We ran LAK on r2SCAN geometries on a Zn atom (neighbours O at 1.93, 1.94 and 1.97 Å; H at 1.67 Å; nearest metal Zn at 2.72 Å; 1.67 Å from the defect) at an O vacancy holding two H (charge 0; as two H on metals; the missing O was bonded to 3 In; nearest metals In at 1.9 Å, In at 2.3 Å, In at 2.4 Å, Zn at 3.2 Å and Zn at 3.3 Å) in amorphous In-Zn mixed oxide with a molar In-to-Zn ratio of 1:1 (remark: such values missed their lab check; a learned potential made the glass; includes a lasting rearrangement of the glass) and found that its C_Q(⁶⁷Zn) is -10.0 MHz and its quadrupolar asymmetry is 0.57.

We ran LAK on r2SCAN geometries on a Zn atom (bonded to 4 O at 1.93 to 2.05 Å) in amorphous In-Zn mixed oxide with a molar In-to-Zn ratio of 1:2 (defect-free, quenched sample 4) (remark: such values missed their lab check; a learned potential made the glass) and found that its C_Q(⁶⁷Zn) is -20.6 MHz.

When a Zn atom (with a share of the trapped electrons; neighbours O at 1.90, 2.01 and 2.10 Å; nearest metal Zn at 2.49 Å; 4.36 Å from the defect) at interstitial H (charge -1; as a hydroxyl; nearest metals Zn at 2.2 Å, Zn at 2.4 Å, Zn at 2.5 Å, Zn at 2.5 Å and Zn at 2.6 Å) in amorphous In-Zn mixed oxide with a molar In-to-Zn ratio of 1:3 is calculated with r2SCAN (remark: such values missed their lab check; a learned potential made the glass; it may ionize in a larger cell; metals trap two of the electrons, and in HSE06 such forms are almost never as stable as charge +1), the C_Q(⁶⁷Zn) is 21.0 MHz and the quadrupolar asymmetry is 0.70.

We ran r2SCAN with semicore states on a Zn atom (bonded to 5 O at 1.90 to 2.23 Å) in amorphous phase of In-Ga-Zn-O with 10:1:1 cation stoichiometry (defect-free, quenched sample 5) (remark: such values missed their lab check; a learned potential made the glass) and found that its C_Q(⁶⁷Zn) is -18.2 MHz.

When a Zn atom (bonded to 4 O at 1.88 to 2.14 Å) in amorphous Ga-Zn mixed oxide with a molar Ga-to-Zn ratio of 1:2 (defect-free, quenched sample 6) is calculated with LAK on r2SCAN geometries (remark: such values missed their lab check; a learned potential made the glass), the C_Q(⁶⁷Zn) is 27.2 MHz.

We ran LAK on r2SCAN geometries on a Zn atom (neighbours O at 1.90, 1.92 and 2.00 Å; H at 1.69 Å; nearest metal Zn at 2.77 Å; 1.69 Å from the defect) at interstitial H (charge -1; as H on metal; nearest metals Zn at 1.7 Å, Ga at 1.8 Å, Zn at 2.2 Å, Zn at 3.0 Å and Zn at 3.1 Å) in amorphous Ga-Zn mixed oxide with a molar Ga-to-Zn ratio of 1:5 (remark: such values missed their lab check; a learned potential made the glass; usually not the lowest form at this charge) and found that its C_Q(⁶⁷Zn) is 18.3 MHz and its quadrupolar asymmetry is 0.61.

When a Zn atom (bonded to 5 O; 3.19 Å from the defect) at interstitial H (charge +1; as a hydroxyl; nearest metals In at 2.6 Å, In at 2.6 Å, Zn at 2.7 Å, Zn at 2.7 Å and In at 3.0 Å) in amorphous In-Ga-Zn oxide (In:Ga:Zn = 5:1:6) is calculated with r2SCAN (remark: such values missed their lab check; a learned potential made the glass), the C_Q(⁶⁷Zn) is 27.1 MHz and the quadrupolar asymmetry is 0.88.

When a Zn atom (bonded to 5 O; to 4 O without the defect; 2.87 Å from the defect) at interstitial H (charge -1; as a hydroxyl; nearest metals Ga at 2.5 Å, Zn at 2.7 Å, Ga at 2.8 Å, Zn at 2.9 Å and In at 2.9 Å) in amorphous phase of In-Ga-Zn-O with 1:3:6 cation stoichiometry is calculated with r2SCAN (remark: such values missed their lab check; a learned potential made the glass; metals trap two of the electrons, and in HSE06 such forms are almost never as stable as charge +1; includes a lasting rearrangement of the glass), the C_Q(⁶⁷Zn) is 21.4 MHz and the quadrupolar asymmetry is 0.27.

We ran r2SCAN on a Zn atom (bonded to 4 O; 3.76 Å from the defect) at an O vacancy holding two H (charge 0; as two H on metals; the missing O was bonded to 2 In and 2 Zn; nearest metals Zn at 2.1 Å, Zn at 2.1 Å, In at 2.2 Å, In at 2.8 Å and Zn at 3.2 Å) in amorphous In-Zn oxide (In:Zn = 1:5) (remark: such values missed their lab check; a learned potential made the glass) and found that its C_Q(⁶⁷Zn) is 25.0 MHz and its quadrupolar asymmetry is 0.16.

We ran LAK on r2SCAN geometries on a Zn atom (bonded to 5 O at 2.02 to 2.10 Å) in amorphous In-Zn mixed oxide with a molar In-to-Zn ratio of 2:1 (defect-free, quenched sample 3) (remark: such values missed their lab check; a learned potential made the glass) and found that its C_Q(⁶⁷Zn) is 21.3 MHz.

When a Zn atom (bonded to 4 O at 1.92 to 2.07 Å) in amorphous phase of In-Ga-Zn-O with 3:2:1 cation stoichiometry (defect-free, quenched sample 5) is calculated with r2SCAN with semicore states (remark: such values missed their lab check; a learned potential made the glass), the C_Q(⁶⁷Zn) is 24.0 MHz.

When a Zn atom (with a share of the trapped electrons; neighbours O at 1.90, 1.96 and 2.08 Å; nearest metal Zn at 2.62 Å; 3.04 Å from the defect) at interstitial H (charge -1; as a hydroxyl; nearest metals Ga at 2.3 Å, In at 2.8 Å, In at 2.8 Å, In at 2.9 Å and Ga at 2.9 Å) in amorphous In-Ga-Zn oxide (In:Ga:Zn = 2:3:1) is calculated with HSE06 on r2SCAN geometries (remark: such values missed their lab check; a learned potential made the glass; metals trap two of the electrons, and in HSE06 such forms are almost never as stable as charge +1; includes a lasting rearrangement of the glass), the C_Q(⁶⁷Zn) is -16.9 MHz and the quadrupolar asymmetry is 0.80.

When a Zn atom (bonded to 3 O; 3.97 Å from the defect) at interstitial H (charge -1; as a hydroxyl; nearest metals Ga at 2.4 Å, Ga at 2.4 Å, Zn at 2.6 Å, Ga at 3.2 Å and Ga at 3.3 Å) in a-InGaZnO4 cooled at a rate of 3 × 10¹² K/s is calculated with LAK on r2SCAN geometries (remark: such values missed their lab check; a learned potential made the glass; it may ionize in a larger cell; metals trap two of the electrons, and in HSE06 such forms are almost never as stable as charge +1), the C_Q(⁶⁷Zn) is 53.0 MHz.

We ran LAK on r2SCAN geometries on a Zn atom (bonded to 4 O at 1.89 to 2.11 Å) in amorphous phase of In-Ga-Zn-O with 2:1:2 cation stoichiometry (defect-free, quenched sample 5) (remark: such values missed their lab check; a learned potential made the glass) and found that its C_Q(⁶⁷Zn) is 25.3 MHz.

When a Zn atom (bonded to 4 O; 2.92 Å from the defect) at an O vacancy holding one H (charge +1; as H on metal; the missing O was bonded to 2 Ga and 1 Zn; nearest metals Ga at 1.8 Å, Zn at 2.1 Å, Ga at 2.8 Å, Zn at 2.9 Å and Ga at 3.2 Å) in amorphous Ga-Zn mixed oxide with a molar Ga-to-Zn ratio of 1:1 is calculated with HSE06 on r2SCAN geometries (remark: such values missed their lab check; a learned potential made the glass), the C_Q(⁶⁷Zn) is -15.1 MHz.

We ran LAK on r2SCAN geometries on a Zn atom (bonded to 3 O; to 4 O without the defect; 1.66 Å from the defect) at an O vacancy holding one H (charge -1; as H on metal; the missing O was bonded to 1 In, 1 Ga and 1 Zn; nearest metals Zn at 1.7 Å, Ga at 1.7 Å, In at 2.3 Å, In at 2.8 Å and Zn at 3.2 Å) in amorphous In-Ga-Zn oxide (In:Ga:Zn = 2:1:3) (remark: such values missed their lab check; a learned potential made the glass; it may ionize in a larger cell; metals trap two of the electrons, and in HSE06 such forms are almost never as stable as charge +1; the sign means little, as η is near 1) and found that its C_Q(⁶⁷Zn) is 11.8 MHz.

When a Zn atom (bonded to 5 O; 3.60 Å from the defect) at an O vacancy with one H 3.9 Å away (charge -1; as H on metal; the missing O was bonded to 2 Ga and 1 Zn; the metals nearest to the vacant site are Zn at 1.2 Å, Ga at 1.8 Å, Ga at 2.2 Å, Zn at 3.1 Å and Zn at 3.6 Å) in amorphous In-Ga-Zn oxide (In:Ga:Zn = 1:3:2) is calculated with LAK on r2SCAN geometries (remark: such values missed their lab check; a learned potential made the glass; metals trap two of the electrons, and in HSE06 such forms are almost never as stable as charge +1; includes a lasting rearrangement of the glass; the sign means little, as η is near 1), the C_Q(⁶⁷Zn) is -14.0 MHz.

We ran HSE06 on r2SCAN geometries on a Zn atom (bonded to 4 O; 3.07 Å from the defect) at an O vacancy holding two H (charge +2; as one H on metal and a hydroxyl; the missing O was bonded to 2 In and 2 Zn; nearest metals In at 1.9 Å, Zn at 2.1 Å, Zn at 2.2 Å, Ga at 3.1 Å and In at 3.2 Å) in amorphous phase of In-Ga-Zn-O with 1:1:4 cation stoichiometry (remark: such values missed their lab check; a learned potential made the glass) and found that its C_Q(⁶⁷Zn) is 16.0 MHz.

When a Zn atom (bonded to 4 O; 2.82 Å from the defect) at interstitial H (charge -1; as H on metal; nearest metals Ga at 1.7 Å, In at 1.9 Å, Zn at 2.8 Å, Zn at 2.9 Å and Zn at 3.2 Å) in amorphous In-Ga-Zn oxide (In:Ga:Zn = 1:1:2) is calculated with LAK on r2SCAN geometries (remark: such values missed their lab check; a learned potential made the glass; usually not the lowest form at this charge), the C_Q(⁶⁷Zn) is -18.5 MHz.

When a Zn atom (with a share of the trapped electrons; neighbours O at 2.03, 2.06 and 2.44 Å; nearest metal Ga at 2.43 Å; 1.74 Å from the defect) at an O vacancy (charge 0; the missing O was bonded to 2 Ga and 1 Zn; nearest metals Ga at 1.7 Å, Zn at 1.7 Å, Ga at 2.4 Å, Ga at 3.2 Å and Ga at 3.5 Å) in amorphous Ga-Zn mixed oxide with a molar Ga-to-Zn ratio of 2:1 is calculated with HSE06 on r2SCAN geometries (remark: such values missed their lab check; a learned potential made the glass; the sign means little, as η is near 1), the C_Q(⁶⁷Zn) is -21.3 MHz and the quadrupolar asymmetry is 0.98.

When a Zn atom (with a share of the trapped electrons; neighbours O at 1.91, 1.99 and 2.16 Å; nearest metal Ga at 2.34 Å; 2.56 Å from the defect) at interstitial H (charge -1; as a hydroxyl; nearest metals Zn at 2.5 Å, Ga at 2.5 Å, Zn at 2.6 Å, Ga at 2.8 Å and Ga at 3.0 Å) in amorphous Ga-Zn mixed oxide with a molar Ga-to-Zn ratio of 5:1 is calculated with r2SCAN (remark: such values missed their lab check; a learned potential made the glass; metals trap two of the electrons; the sign means little, as η is near 1), the C_Q(⁶⁷Zn) is -26.9 MHz and the quadrupolar asymmetry is 0.94.

We ran LAK on r2SCAN geometries on a Zn atom (bonded to 4 O; 2.99 Å from the defect) at an O vacancy holding two H (charge 0; as two H on metals; the missing O was bonded to 2 In and 2 Zn; nearest metals In at 2.1 Å, Zn at 2.3 Å, In at 2.4 Å, Zn at 2.6 Å and Zn at 3.7 Å) in amorphous phase of In-Ga-Zn-O with 5:1:3 cation stoichiometry (remark: such values missed their lab check; a learned potential made the glass) and found that its C_Q(⁶⁷Zn) is -23.9 MHz.

We ran HSE06 on r2SCAN geometries on a Zn atom (bonded to 4 O; 2.74 Å from the defect) at an O vacancy holding two H (charge +2; as one H on metal and a hydroxyl; the missing O was bonded to 2 In and 1 Zn; nearest metals Zn at 1.9 Å, In at 2.3 Å, In at 2.5 Å, Zn at 2.7 Å and In at 3.4 Å) in amorphous In-Zn oxide (In:Zn = 5:1) (remark: such values missed their lab check; a learned potential made the glass) and found that its C_Q(⁶⁷Zn) is 17.4 MHz.

When a Zn atom (bonded to 4 O; 3.82 Å from the defect) at an O vacancy with one H 2.8 Å away (charge -1; as H on metal; the missing O was bonded to 1 In, 1 Ga and 2 Zn; the metals nearest to the vacant site are Ga at 1.5 Å, In at 1.8 Å, Zn at 2.7 Å, Zn at 2.9 Å and Zn at 3.0 Å) in amorphous phase of In-Ga-Zn-O with 3:1:2 cation stoichiometry is calculated with LAK on r2SCAN geometries (remark: such values missed their lab check; a learned potential made the glass; it may ionize in a larger cell; metals trap two of the electrons, and in HSE06 such forms are almost never as stable as charge +1), the C_Q(⁶⁷Zn) is 23.8 MHz.

We ran LAK on r2SCAN geometries on a Zn atom (bonded to 4 O at 1.89 to 2.29 Å) in amorphous phase of In-Ga-Zn-O with 2:1:1 cation stoichiometry (defect-free, quenched sample 8) (remark: such values missed their lab check; a learned potential made the glass) and found that its C_Q(⁶⁷Zn) is -31.5 MHz.